[HISS] interstitial In near the interface of amorphous Al2O3 on amorphous InGa3Zn2O8, 5.7 Å into the amorphous InGa3Zn2O8 from interface 2, bonded to 6 O at charge +3, bonded to 1 In + 3 O at charge +1 (remark: one site in one model; one charge is only metastable; the glass itself may hold the carrier; not converged with the cell's size; the same calculation in HSE06 missed its lab check): thermodynamic transition level ε(+3/+2) relative to the valence band maximum of amorphous InGa₃Zn₂O₈ = 4.46 eV
[PBEsol] tetragonal rutile stannic oxide, Cu replacing Sn, defect charge -1, spin magnetic moment 2 μ_B: smallest eigenvalue of the on-site force-constant matrix of Cu = 11.8 eV/Å², on-site force constant of Cu along the intermediate principal axis = 12.2 eV/Å², on-site IFC of Cu (stiffest axis) = 17.8 eV/Å²